Computed values

[PBEsol (partly with r²SCAN force constants) + T-matrix and Boltzmann transport] 4H-SiC [P63mc], Au_C defect, 4H polytype, hexagonal (h) C site, charge +1, no free-carrier scattering, averaged over directions (remark: the same calculation in r2SCAN missed its lab check on dopants that give free carriers; the defect's scattering is probably a little low; rough, as it's largely extrapolated to long waves; from a small supercell, whose images affect the defect strongly): lattice thermal conductivity at 300 K for a defect concentration of 1 × 10²¹ cm⁻³ = 17.6 W/m·K